Simulation summary

According to ωB97M-V//ωB97X-D3(BJ), the gas-phase silylation Rh(cod)Cp + SiH4 → Rh(SiH3)(cod) + CpH (cod: 1,5-cyclooctadiene) (remark: not checked against measurements; one step's saddle wasn't found in DFT) has an enthalpy of the singlet transition state for step 2 of 2 relative to the separated reactants at 298 K of 143.7 kJ mol⁻¹.

According to PBE0-D3(BJ)//ωB97X-D3(BJ), the gas-phase protolysis IrF6 + HI → IrF5I + HF (remark: the same calculation in ωB97M-V missed its lab check on activation energies; strong spin-orbit coupling is left out) has a transition-state enthalpy at 298 K (relative to the separated reactants, quartet path, step 2 of 2) of 15.5 kJ/mol.

According to ωB97M-V//ωB97X-D3(BJ), the gas-phase reaction TaI5 + N2H4 → Ta(NH2NH)I4 + HI (remark: this method missed its lab check on activation energies) has an enthalpy of the singlet transition state for step 1 of 2 relative to the separated reactants at 298 K of -50.2 kJ mol⁻¹.

According to ωB97M-V//ωB97X-D3(BJ), the addition reaction MoOCl4 + BCl3 → Mo(BCl2O)Cl5 in the gas phase (remark: not checked against measurements) has an enthalpy of the singlet transition state for step 2 of 2 relative to the separated reactants at 298 K of 54.0 kJ mol⁻¹.

According to PW6B95-D3(BJ)//ωB97X-D3(BJ), the addition reaction MoO2Cl2 + HCHO → Mo(HCOO)(OH)Cl2 in the gas phase (remark: not checked against measurements) has an enthalpy of the singlet transition state for step 2 of 2 relative to the separated reactants at 298 K of 185.7 kJ mol⁻¹.

According to ωB97M-V//ωB97X-D3(BJ), gas-phase SiH4 activation by IrCl3 through oxidative addition to yield IrH(SiH3)Cl3 (remark: this method missed its lab check on activation energies; spin-contaminated; a lower saddle may exist; strong spin-orbit coupling is left out) has an enthalpy of the singlet transition state for step 2 of 2 relative to the separated reactants at 298 K of -86.0 kJ mol⁻¹.

At the ωB97M-V//ωB97X-D3(BJ) level, the gas-phase reaction TaCl5 + N2H4 → Ta(NH2NH)Cl4 + HCl (remark: this method missed its lab check on activation energies) shows an enthalpy of the singlet transition state for step 1 of 2 relative to the separated reactants at 298 K of -8.9 kJ mol⁻¹.

At the CCSD(T)//ωB97X-D3(BJ) level, the vapor-phase ligand metathesis of Al(C2H5)3 with AlH3 giving AlH(C2H5)2 and AlH2(C2H5) (remark: not checked against measurements) shows an enthalpy of the singlet transition state for step 2 of 2 relative to the separated reactants at 298 K of -57.5 kJ mol⁻¹.

According to r2SCAN-D4//ωB97X-D3(BJ), the gas-phase ligand exchange Cu(iPr-amd) + BH3 → CuH + BH2N(C(CH3)(NCH(CH3)2))(CH(CH3)2) (iPr-amd: N,N'-diisopropylacetamidinate) (remark: not checked against measurements) has an enthalpy of the singlet transition state for step 2 of 2 relative to the separated reactants at 298 K of -257.3 kJ mol⁻¹.

At the PW6B95-D3(BJ)//ωB97X-D3(BJ) level, PtCl2(CO)2 + SiH2Cl2 → Pt(SiHCl2)Cl(CO)2 + HCl (silylation, gas phase) (remark: not checked against measurements; a lower saddle may exist) shows an enthalpy of the singlet transition state for step 2 of 2 relative to the separated reactants at 298 K of 100.4 kJ mol⁻¹.

According to r2SCAN-D4//ωB97X-D3(BJ) (ωB97X-V for some structures), the gas-phase oxidative addition Ru(PhEt) + H2 → RuH2(PhEt) (PhEt: ethylbenzene) (remark: the same calculation in ωB97M-V missed its lab check on activation energies; DFT didn't confirm the whole path) has an enthalpy of the activated complex at 298 K relative to the separated-reactant asymptote (triplet route, elementary step 2 of 2) of -88.3 kJ mol⁻¹.

According to r2SCAN-D4//ωB97X-D3(BJ), the O-atom transfer MoOF4(g) + CO(g) → MoF4(g) + CO2(g) (remark: the same calculation in ωB97M-V missed its lab check on activation energies; spin-contaminated; part of the path wasn't followed, so the barrier may be higher) has an enthalpy of the singlet transition state relative to the separated reactants at 298 K of 152.9 kJ mol⁻¹.

According to CCSD(T)//ωB97X-D3(BJ), the addition reaction WOCl4 + BCl3 → W(BCl2O)Cl5 in the gas phase (remark: not checked against measurements; its basis overbinds saddles with such heavy atoms, so the barrier is probably too low) has an enthalpy of the singlet transition state for step 1 of 2 relative to the separated reactants at 298 K of 46.7 kJ mol⁻¹.

At the PW6B95-D3(BJ)//ωB97X-D3(BJ) level, the vapor-phase ligand metathesis of NbF5 with Al(CH3)3 giving Nb(CH3)F4 and Al(CH3)2F (remark: not checked against measurements) shows an enthalpy of the singlet transition state for step 2 of 2 relative to the separated reactants at 298 K of -84.6 kJ mol⁻¹.

According to PBE0-D3(BJ)//ωB97X-D3(BJ), the gas-phase reaction RuCp2 + SiH(OSiH3)3 → RuHCp + Si(OSiH3)3(cyclo[CHCHCHCHCH]) (second reactant: a molecular model of a hydride; surface modeled: silica) (remark: not checked against measurements) has an enthalpy of the singlet transition state for step 2 of 2 relative to the separated reactants at 298 K of 190.4 kJ mol⁻¹.

According to r2SCAN-D4//ωB97X-D3(BJ), the gas-phase protolysis RhCl(PF3)2 + N2H4 → Rh(NH2NH)(PF3)2 + HCl (remark: the same calculation in ωB97M-V missed its lab check on activation energies) has an enthalpy of the singlet transition state for step 1 of 2 relative to the separated reactants at 298 K of -64.4 kJ mol⁻¹.

At the r2SCAN-D4//ωB97X-D3(BJ) level, the gas-phase reaction SiCl3(CH2CH2CH3) + Si(NH2)4 → Si(NH2)3(NHSiCl2(CH2CH2CH3)) + HCl (second reactant: a molecular model of an amino group; surface modeled: silicon nitride) (remark: not checked against measurements) shows an enthalpy of the singlet transition state for step 1 of 2 relative to the separated reactants at 298 K of 23.4 kJ mol⁻¹.

At the ωB97M-V//ωB97X-D3(BJ) level, the gas-phase reaction RhF6 + HI → RhF5I + HF (remark: this method missed its lab check on activation energies) shows a transition-state enthalpy at 298 K (relative to the separated reactants, quartet path, step 2 of 2) of -165.2 kJ/mol.

According to ωB97M-V//ωB97X-D3(BJ), the vapor-phase ligand metathesis of TiBr4 with Al(C2H5)3 giving Ti(C2H5)Br3 and Al(C2H5)2Br (remark: not checked against measurements) has an enthalpy of the singlet transition state for step 2 of 2 relative to the separated reactants at 298 K of -30.0 kJ mol⁻¹.

At the CCSD(T)//ωB97X-D3(BJ) level, gas-phase H2 activation by Co(CO)3 through oxidative addition to yield CoH2(CO)3 (remark: the same calculation in ωB97M-V missed its lab check on activation energies; a large T1 diagnostic; a lower saddle may exist; its basis overbinds saddles with such heavy atoms, so the barrier is probably too low) shows a transition-state enthalpy at 298 K (relative to the separated reactants, doublet path, step 2 of 2) of 8.6 kJ/mol.

According to CCSD(T)//ωB97X-D3(BJ), the vapor-phase ligand metathesis of BF3 with BCl3 giving BClF2 and BCl2F (remark: not checked against measurements) has an enthalpy of the singlet transition state for step 1 of 2 relative to the separated reactants at 298 K of 65.3 kJ mol⁻¹.

At the PW6B95-D3(BJ)//ωB97X-D3(BJ) level, the gas-phase oxygen transfer RhCl(CO)2 + N2O → RhOCl(CO)2 + N2 (remark: the same calculation in ωB97M-V missed its lab check on activation energies; part of the path wasn't followed, so the barrier may be higher) shows a transition-state enthalpy at 298 K (relative to the separated reactants, triplet path) of 179.6 kJ/mol.

At the PBE0-D3(BJ)//ωB97X-D3(BJ) level, gas-phase SiH2Cl2 activation by Ru(CH2CHCHCH2)(CO)2 through oxidative addition to yield RuH(CH2CHCHCH2)(SiHCl2)(CO)2 (remark: the same calculation in ωB97M-V missed its lab check on activation energies; a far lower saddle may exist) shows an enthalpy of the singlet transition state for step 2 of 2 relative to the separated reactants at 298 K of 15.8 kJ mol⁻¹.

According to r2SCAN-D4//ωB97X-D3(BJ), the gas-phase ligand exchange Rh(hfac)(CO)2 + Al(CH3)3 → Rh(CH3)(CO)2 + Al(hfac)(CH3)2 (hfac: hexafluoroacetylacetonate) (remark: not checked against measurements; one step's saddle wasn't found in DFT) has an enthalpy of the singlet transition state for step 1 of 2 relative to the separated reactants at 298 K of -19.1 kJ mol⁻¹.

At the PBE0-D3(BJ)//ωB97X-D3(BJ) level, the gas-phase ligand exchange MoH2Cp2 + AlH3 → MoH3Cp + AlH2Cp (remark: not checked against measurements) shows an enthalpy of the singlet transition state for step 1 of 2 relative to the separated reactants at 298 K of 68.7 kJ mol⁻¹.

According to ωB97M-V//ωB97X-D3(BJ), the gas-phase oxidative addition RhCp(CO) + CH4 → RhH(CH3)Cp(CO) (remark: this method missed its lab check on activation energies) has an enthalpy of the singlet transition state for step 2 of 2 relative to the separated reactants at 298 K of -25.9 kJ mol⁻¹.

According to PW6B95-D3(BJ)//ωB97X-D3(BJ), the gas-phase reaction Al(CH3CH(CH3)O)(CH3)2 + Si(NH2)(OSiH3)3 → Al(CH3)2(NH2) + Si(OSiH3)3(OCH(CH3)2) (second reactant: a molecular model of an amino group on oxide; surface modeled: silicon oxynitride) (remark: not checked against measurements) has an enthalpy of the singlet transition state for step 1 of 2 relative to the separated reactants at 298 K of -100.9 kJ mol⁻¹.

According to ωB97M-V//ωB97X-D3(BJ), the gas-phase silylation Pt(CH3)2(cod) + SiH4 → Pt(SiH3)(CH3)(cod) + CH4 (cod: 1,5-cyclooctadiene) (remark: not checked against measurements) has an enthalpy of the singlet transition state for step 1 of 2 relative to the separated reactants at 298 K of 57.5 kJ mol⁻¹.

According to PBE0-D3(BJ)//ωB97X-D3(BJ), the gas-phase oxidative addition WCp2 + CH4 → WH(CH3)Cp2 (remark: the same calculation in ωB97M-V missed its lab check on activation energies; DFT didn't confirm the whole path; strong spin-orbit coupling is left out) has an enthalpy of the singlet transition state for step 2 of 2 relative to the separated reactants at 298 K of 28.5 kJ mol⁻¹.

According to r2SCAN-D4//ωB97X-D3(BJ), the addition reaction MoOF4 + BH3 → MoH(BH2O)F4 in the gas phase (remark: not checked against measurements) has an enthalpy of the singlet transition state for step 2 of 2 relative to the separated reactants at 298 K of 16.9 kJ mol⁻¹.

According to r2SCAN-D4//ωB97X-D3(BJ), the gas-phase ligand exchange Ru(EtCp)(dmpd) + AlH3 → RuH(EtCp) + AlH2(dmpd) (dmpd: 2,4-dimethylpentadienyl) (remark: not checked against measurements; one step's saddle wasn't found in DFT) has an enthalpy of the singlet transition state for step 1 of 2 relative to the separated reactants at 298 K of -4.5 kJ mol⁻¹.

According to ωB97M-V//ωB97X-D3(BJ), the gas-phase reaction RuCp2 + Si(OH)3(Si(OH)3) → Ru(Si(OH)3)Cp + Si(OH)3(cyclo[CHCHCHCHCH]) (second reactant: a molecular model of an oxygen vacancy, which is an Si-Si bond; surface modeled: silica) (remark: not checked against measurements) has an enthalpy of the singlet transition state for step 2 of 2 relative to the separated reactants at 298 K of 125.4 kJ mol⁻¹.